Simulation summary

## amorphous La2Si2O7, reaction La-O + HF → La-F + H-O of one molecule with one La-O bond, at one 2.45 Å bond picked as typical, with the attacked La bonded to 7 O, and the leaving O to 1 Si and 2 La at angles of 97° and 145° to the bond
PBE0-D3(BJ) on r2SCAN+rVV10 geometries results
remark: a learned potential made the glass
calculated HOMO–LUMO gap at Γ of the initial molecule-free cell: 6.68 eV

## glassy SiO_x at x = 1.5 (Si$_{44}$O$_{66}$ structural model), reaction Si-O + H2O → Si-OH + H-O of one molecule with one Si-O bond, for one representative 1.6 Å Si–O bond, attacked Si coordinated by 4 O, leaving O by 2 Si, Si–O–Si angle 156°
PBE0-D3(BJ) on r2SCAN+rVV10 geometries results
remark: the glass is a bond-switching model; the attacked bond doesn't fully break; a higher saddle may lie on the way
calculated gamma-point energy gap of the simulation cell at the TS geometry: 4.46 eV

## amorphous GeS2, reaction Ge-S + HF → Ge-F + H-S of one molecule with one Ge-S bond, at one 2.14 Å bond picked for a low product, with the attacked Ge bonded to 3 S, and the leaving S to 2 Ge at an angle of 100° to the bond
PBE0-D3(BJ) on r2SCAN+rVV10 geometries results
remark: a learned potential made the glass; the molecule splits at another bond first; the attacked bond doesn't fully break
calculated cell bandgap at the Γ point after the reaction: 3.04 eV

## amorphous SiCN:H with a hydrogen content of 39 at.% (simulation cell Si$_{36}$N$_{22}$C$_{28}$H$_{54}$), reaction Si-C + HCl → Si-Cl + H-C of one molecule with one Si-C bond, at a single typical bond 1.85 Å long, where the attacked Si has 1 Si–H, 1 Si–N and 2 Si–C bonds and the leaving C has 1 C–H and 3 C–Si bonds, the reacting one at 106°, 110° and 116° to the others
PBE0-D3(BJ) on r2SCAN+rVV10 geometries results
remark: the glass is a bond-switching model; the highest of 2 saddles
calculated gamma-point energy gap of the simulation cell at the TS geometry: 5.45 eV

## hydrogenated amorphous silicon carbide (SiC:H) with 42% H (modelled as Si40C44H60), reaction Si-H + HCl → Si-Cl + H2 of one molecule with one Si-H bond, at one 1.48 Å bond picked as typical, with the attacked Si bonded to H at 1.48, C at 1.85, C at 1.87 and C at 1.89 Å, and the leaving H to 1 Si
PBE0-D3(BJ) on r2SCAN+rVV10 geometries results
remark: the glass is a bond-switching model
calculated HOMO–LUMO gap at Γ of the initial molecule-free cell: 4.57 eV
calculated band gap E$_{g}$ of the simulation cell (Γ point, pre-reactive complex): 4.55 eV
calculated gamma-point energy gap of the simulation cell at the TS geometry: 3.79 eV
calculated cell bandgap at the Γ point after the reaction: 4.58 eV

## fluorinated silica glass (SiOF) at 7 at.% F (simulated as Si$_{36}$F$_{8}$O$_{68}$), reaction Si-F + H2O → Si-OH + HF of one molecule with one Si-F bond, local environment of one 1.59 Å bond selected for an energetically low transition state: target Si linked to 1 F and 3 O, outgoing F to 1 Si
PBE0-D3(BJ) on r2SCAN+rVV10 geometries results
remark: the glass is a bond-switching model
calculated HOMO–LUMO gap at Γ of the initial molecule-free cell: 8.41 eV
calculated band gap E$_{g}$ of the simulation cell (Γ point, pre-reactive complex): 7.97 eV
calculated gamma-point energy gap of the simulation cell at the TS geometry: 8.38 eV
calculated cell bandgap at the Γ point after the reaction: 8.38 eV

## SiBCN (amorphous, 8 at% H, model formula Si$_{28}$B$_{24}$N$_{54}$C$_{8}$H$_{10}$), reaction Si-C + H2 → Si-H + H-C of one molecule with one Si-C bond, at one 1.77 Å bond picked for a low transition state and for a low product, with the attacked Si bonded to 2 N and 1 C, and the leaving C to 1 B and 2 Si at angles of 110° and 117° to the bond
PBE0-D3(BJ) on r2SCAN+rVV10 geometries results
remark: the glass is a bond-switching model; this glass's gap and easiest reactions may be those of defects; the attacked bond doesn't fully break
calculated gamma-point energy gap of the simulation cell at the TS geometry: 4.06 eV
calculated cell bandgap at the Γ point after the reaction: 3.91 eV

## Si$_{4}$O$_{5}$N$_{2}$ with an amorphous structure, reaction Si-O + NH3 → Si-NH2 + H-O of one molecule with one Si-O bond, scission of a representative 1.61 Å bond, with 3 O and 1 N around the attacked silicon and 2 Si subtending 131° at the leaving oxygen
PBE0-D3(BJ) on r2SCAN+rVV10 geometries results
remark: a learned potential made the glass
calculated HOMO–LUMO gap at Γ of the initial molecule-free cell: 6.07 eV
calculated band gap E$_{g}$ of the simulation cell (Γ point, pre-reactive complex): 6.03 eV

## organosilicate glass (SiCOH) with two methyl groups to three Si (modelled as Si27C18O45H54), reaction Si-O + HBr → Si-Br + H-O of one molecule with one Si-O bond, at one 1.62 Å bond picked as typical, with the attacked Si bonded to 3 O and 1 C, and the leaving O to 2 Si at an angle of 150° to the bond
PBE0-D3(BJ) on r2SCAN+rVV10 geometries results
remark: the glass is a bond-switching model
calculated HOMO–LUMO gap at Γ of the initial molecule-free cell: 7.91 eV
calculated band gap E$_{g}$ of the simulation cell (Γ point, pre-reactive complex): 7.69 eV
calculated gamma-point energy gap of the simulation cell at the TS geometry: 6.95 eV
calculated cell bandgap at the Γ point after the reaction: 7.69 eV

## SiO$_{2}$ with an amorphous structure, reaction Si-O + H2 → Si-H + H-O of one molecule with one Si-O bond, for one representative 1.62 Å Si–O bond, attacked Si coordinated by 4 O, leaving O by 2 Si, Si–O–Si angle 139°
PBE0-D3(BJ) on r2SCAN+rVV10 geometries results
remark: a learned potential made the glass
calculated HOMO–LUMO gap at Γ of the initial molecule-free cell: 8.24 eV
calculated band gap E$_{g}$ of the simulation cell (Γ point, pre-reactive complex): 8.30 eV
calculated cell bandgap at the Γ point after the reaction: 8.08 eV

## SiOCN (amorphous, 11 at% H, model formula Si$_{40}$O$_{40}$N$_{18}$C$_{10}$H$_{14}$), reaction Si-O + H2O → Si-OH + H-O of one molecule with one Si-O bond, at a single typical bond 1.66 Å long, where the attacked Si has 2 Si–O, 1 Si–N and 1 Si–C bonds and the leaving O has 2 O–Si bonds 120° apart
PBE0-D3(BJ) on r2SCAN+rVV10 geometries results
remark: the glass is a bond-switching model
calculated HOMO–LUMO gap at Γ of the initial molecule-free cell: 6.04 eV
calculated band gap E$_{g}$ of the simulation cell (Γ point, pre-reactive complex): 6.08 eV

## OSG (SiCOH) with one methyl group per Si atom (modeled as Si$_{22}$C$_{22}$O$_{33}$H$_{66}$), reaction Si-CH3 + HF → Si-F + CH4 of one molecule with one Si-CH3 bond, attack on Si bonded to 2 O and 2 C, cleaving one 1.85 Å bond to C that carries 3 H and 1 Si, at 111°, 111° and 113° to that bond, site chosen for low TS energy
PBE0-D3(BJ) on r2SCAN+rVV10 geometries results
remark: the glass is a bond-switching model
calculated HOMO–LUMO gap at Γ of the initial molecule-free cell: 7.66 eV
calculated band gap E$_{g}$ of the simulation cell (Γ point, pre-reactive complex): 7.62 eV
calculated gamma-point energy gap of the simulation cell at the TS geometry: 7.78 eV
calculated cell bandgap at the Γ point after the reaction: 7.68 eV

## amorphous AlN, reaction Al-N + HF → Al-F + H-N of one molecule with one Al-N bond, at one 2.09 Å bond picked for a low transition state, with the attacked Al bonded to 4 N, and the leaving N to 4 Al at angles of 107°, 107° and 130° to the bond
PBE0-D3(BJ) on r2SCAN+rVV10 geometries results
remark: a learned potential made the glass
calculated HOMO–LUMO gap at Γ of the initial molecule-free cell: 4.45 eV

## Si$_{3}$N$_{4}$ with an amorphous structure, reaction Si-N + H2S → Si-SH + H-N of one molecule with one Si-N bond, one scissile bond of 1.82 Å selected for a low-lying transition state, with 4 N around the target Si and 3 Si around the leaving N, whose other bonds are at 90° and 134° to it
PBE0-D3(BJ) on r2SCAN+rVV10 geometries results
remark: a learned potential made the glass; the molecule is no longer intact at the start
calculated band gap E$_{g}$ of the simulation cell (Γ point, pre-reactive complex): 5.05 eV

## TiO$_{2}$ with an amorphous structure, reaction Ti-O + HF → Ti-F + H-O of one molecule with one Ti-O bond, one bond chosen for product stability, 1.79 Å long, coordination 5 O at the attacked Ti and 2 Ti at the leaving O, angle at that O 138°
PBE0-D3(BJ) on r2SCAN+rVV10 geometries results
remark: a learned potential made the glass; the attacked bond doesn't fully break
calculated gamma-point energy gap of the simulation cell at the TS geometry: 5.00 eV
calculated cell bandgap at the Γ point after the reaction: 4.97 eV

## HfAl$_{2}$O$_{5}$ with an amorphous structure, reaction Al-O + NH3 → Al-NH2 + H-O of one molecule with one Al-O bond, attack at the Al of one AlO5 unit, 1.82 Å bond taken as typical, leaving O shared by 3 Al at 98° and 132° to this bond
PBE0-D3(BJ) on r2SCAN+rVV10 geometries results
remark: a learned potential made the glass
calculated HOMO–LUMO gap at Γ of the initial molecule-free cell: 6.57 eV
calculated band gap E$_{g}$ of the simulation cell (Γ point, pre-reactive complex): 6.32 eV

## PSG with a 1:8 P:Si atomic ratio (modeled as Si$_{32}$P$_{4}$O$_{74}$), reaction Si-O + HBr → Si-Br + H-O of one molecule with one Si-O bond, for one representative 1.62 Å Si–O bond, attacked Si coordinated by 4 O, leaving O by 2 Si, Si–O–Si angle 148°
r2SCAN+rVV10 results
remark: the glass is a bond-switching model
calculated HOMO–LUMO gap at Γ of the initial molecule-free cell: 5.77 eV
calculated band gap E$_{g}$ of the simulation cell (Γ point, pre-reactive complex): 5.48 eV
calculated gamma-point energy gap of the simulation cell at the TS geometry: 4.87 eV
calculated cell bandgap at the Γ point after the reaction: 5.50 eV

## Zr$_{2}$Al$_{2}$O$_{7}$ with an amorphous structure, reaction Al-O + NH3 → Al-NH2 + H-O of one molecule with one Al-O bond, one reaction site chosen for a low transition state: 1.83 Å bond, attacked Al 5-fold coordinated by O, leaving O linked to 2 Al and 1 Zr, making angles of 111° and 127° with the bond
PBE0-D3(BJ) on r2SCAN+rVV10 geometries results
remark: a learned potential made the glass; the attacked bond doesn't fully break
calculated gamma-point energy gap of the simulation cell at the TS geometry: 5.74 eV
calculated cell bandgap at the Γ point after the reaction: 5.73 eV

## amorphous SrTiO3, reaction Sr-O + H2O → Sr-OH + H-O of one molecule with one Sr-O bond, at one 2.76 Å bond picked for a low transition state, with the attacked Sr bonded to 7 O, and the leaving O to 2 Ti and 2 Sr at angles of 93°, 95° and 135° to the bond
PBE0-D3(BJ) on r2SCAN+rVV10 geometries results
remark: a learned potential made the glass
calculated HOMO–LUMO gap at Γ of the initial molecule-free cell: 5.50 eV
calculated band gap E$_{g}$ of the simulation cell (Γ point, pre-reactive complex): 5.47 eV

## amorphous SiCN:H with a hydrogen content of 21 at.% (simulation cell Si$_{46}$N$_{32}$C$_{26}$H$_{28}$), reaction Si-N + HF → Si-F + H-N of one molecule with one Si-N bond, at one 1.79 Å Si–N bond selected for a low-energy product, attacked Si coordinated by 1 H and 3 N, leaving N by 3 Si at 89° and 120° to that bond
r2SCAN+rVV10 results
remark: the glass is a bond-switching model; this glass's gap and easiest reactions may be those of defects; the highest of 2 saddles
calculated gamma-point energy gap of the simulation cell at the TS geometry: 1.68 eV

## a-Si:H (10% H, H$_{12}$Si$_{108}$ cell), reaction Si-Si + H2 → Si-H + H-Si of one molecule with one Si-Si bond, Si bonded to 4 Si is attacked and Si bonded to 4 Si leaves, its back bonds at 84°, 121° and 131° to the one 2.37 Å bond chosen for a low TS
PBE0-D3(BJ) on r2SCAN+rVV10 geometries results
remark: a learned potential made the glass
calculated HOMO–LUMO gap at Γ of the initial molecule-free cell: 2.23 eV
calculated band gap E$_{g}$ of the simulation cell (Γ point, pre-reactive complex): 2.22 eV
calculated cell bandgap at the Γ point after the reaction: 2.31 eV

## Al$_{2}$SiO$_{5}$ with an amorphous structure, reaction Si-O + H2O → Si-OH + H-O of one molecule with one Si-O bond, one site chosen for a low-lying TS, bond length 1.57 Å, attacked Si neighbors: 4 O, leaving O neighbors: 1 Si + 1 Al, Si–O–Al angle: 147°
PBE0-D3(BJ) on r2SCAN+rVV10 geometries results
remark: a learned potential made the glass; the attacked bond doesn't fully break
calculated gamma-point energy gap of the simulation cell at the TS geometry: 6.07 eV
calculated cell bandgap at the Γ point after the reaction: 6.19 eV

## hydrogenated amorphous silicon nitride (SiN:H) with 20% H (modelled as Si44N62H26), reaction Si-N + H2S → Si-SH + H-N of one molecule with one Si-N bond, at one 1.79 Å bond picked for a low transition state, with the attacked Si bonded to 1 H and 3 N, and the leaving N to 1 H and 2 Si at angles of 119° and 126° to the bond
PBE0-D3(BJ) on r2SCAN+rVV10 geometries results
remark: the glass is a bond-switching model
calculated HOMO–LUMO gap at Γ of the initial molecule-free cell: 6.19 eV
calculated band gap E$_{g}$ of the simulation cell (Γ point, pre-reactive complex): 6.07 eV
calculated gamma-point energy gap of the simulation cell at the TS geometry: 5.94 eV
calculated cell bandgap at the Γ point after the reaction: 6.06 eV

## silicon oxycarbide (amorphous, 9 at% C, 0 at% H, model formula Si$_{42}$C$_{10}$O$_{64}$), reaction Si-O + H2 → Si-H + H-O of one molecule with one Si-O bond, for one representative 1.61 Å Si–O bond, attacked Si coordinated by 4 O, leaving O by 2 Si, Si–O–Si angle 129°
r2SCAN+rVV10 results
remark: the glass is a bond-switching model; the attacked bond doesn't fully break
calculated gamma-point energy gap of the simulation cell at the TS geometry: 5.29 eV
calculated cell bandgap at the Γ point after the reaction: 5.27 eV

## amorphous Na2Si2O5, reaction Na-O + H2O → Na-OH + H-O of one molecule with one Na-O bond, at one 2.2 Å bond picked for a low transition state and for a low product, with the attacked Na bonded to 3 O, and the leaving O to 1 Si and 2 Na at angles of 87° and 145° to the bond
r2SCAN+rVV10 results
remark: a learned potential made the glass; the product is barely a minimum
calculated gamma-point energy gap of the simulation cell at the TS geometry: 4.16 eV
calculated cell bandgap at the Γ point after the reaction: 4.11 eV

## organosilicate glass (SiCOH) with CH2 as a quarter of its bridges (modelled as Si32C16O48H32), reaction Si-C + H2O → Si-OH + H-C of one molecule with one Si-C bond, at one 1.86 Å bond picked for a low transition state, with the attacked Si bonded to 3 O and 1 C, and the leaving C to 2 H and 2 Si at angles of 110°, 110° and 112° to the bond
r2SCAN+rVV10 results
remark: the glass is a bond-switching model
calculated HOMO–LUMO gap at Γ of the initial molecule-free cell: 5.43 eV
calculated band gap E$_{g}$ of the simulation cell (Γ point, pre-reactive complex): 5.43 eV
calculated gamma-point energy gap of the simulation cell at the TS geometry: 5.24 eV
calculated cell bandgap at the Γ point after the reaction: 5.46 eV

## Al$_{2}$O$_{3}$ with an amorphous structure, reaction Al-O + CH3OH → Al-OCH3 + H-O of one molecule with one Al-O bond, one scissile bond of 2.08 Å selected for a low-lying transition state, with 5 O around the target Al and 3 Al around the leaving O, whose other bonds are at 88° and 125° to it
PBE0-D3(BJ) on r2SCAN+rVV10 geometries results
remark: a learned potential made the glass; the attacked bond doesn't fully break
calculated cell bandgap at the Γ point after the reaction: 6.28 eV

## amorphous Si$_{52}$N$_{56}$H$_{16}$ (a model of Si-rich SiN:H at 13 at.% H concentration), reaction Si-Si + H2O → Si-OH + H-Si of one molecule with one Si-Si bond, scission of a representative 2.58 Å Si–Si bond, attacked end attached to 3 N and 1 Si, leaving end to 3 N and 1 Si at 100°, 117° and 123° relative to the scissile bond
PBE0-D3(BJ) on r2SCAN+rVV10 geometries results
remark: the glass is a bond-switching model; the highest of 2 saddles
calculated gamma-point energy gap of the simulation cell at the TS geometry: 3.90 eV

## organosilicate glass (SiCOH) with CH3/Si = 1/3 (Si$_{30}$C$_{10}$O$_{55}$H$_{30}$ model), reaction Si-O + H2O → Si-OH + H-O of one molecule with one Si-O bond, for one representative 1.6 Å Si–O bond, attacked Si coordinated by 4 O, leaving O by 2 Si, Si–O–Si angle 164°
PBE0-D3(BJ) on r2SCAN+rVV10 geometries results
remark: the glass is a bond-switching model
calculated HOMO–LUMO gap at Γ of the initial molecule-free cell: 8.00 eV
calculated band gap E$_{g}$ of the simulation cell (Γ point, pre-reactive complex): 7.90 eV
calculated cell bandgap at the Γ point after the reaction: 7.83 eV

## amorphous Hf2Si2O5N2, reaction Si-O + HF → Si-F + H-O of one molecule with one Si-O bond, at one 1.59 Å bond picked as typical, with the attacked Si bonded to 2 O and 2 N, and the leaving O to 1 Si and 1 Hf at an angle of 171° to the bond
PBE0-D3(BJ) on r2SCAN+rVV10 geometries results
remark: a learned potential made the glass; the attacked bond doesn't fully break
calculated gamma-point energy gap of the simulation cell at the TS geometry: 4.85 eV
calculated cell bandgap at the Γ point after the reaction: 4.86 eV

## amorphous MgSiO3, reaction Mg-O + HF → Mg-F + H-O of one molecule with one Mg-O bond, at one 2.02 Å bond picked for a low product, with the attacked Mg bonded to 5 O, and the leaving O to 1 Si and 2 Mg at angles of 91° and 137° to the bond
r2SCAN+rVV10 results
remark: a learned potential made the glass
calculated HOMO–LUMO gap at Γ of the initial molecule-free cell: 3.97 eV
calculated band gap E$_{g}$ of the simulation cell (Γ point, pre-reactive complex): 3.82 eV
calculated cell bandgap at the Γ point after the reaction: 4.53 eV

## amorphous Ta2O5, reaction Ta-O + HF → Ta-F + H-O of one molecule with one Ta-O bond, at one 2.07 Å bond picked as typical, with the attacked Ta bonded to 6 O, and the leaving O to 3 Ta at angles of 106° and 106° to the bond
PBE0-D3(BJ) on r2SCAN+rVV10 geometries results
remark: a learned potential made the glass; the attacked bond doesn't fully break; a higher saddle may lie on the way
calculated gamma-point energy gap of the simulation cell at the TS geometry: 5.46 eV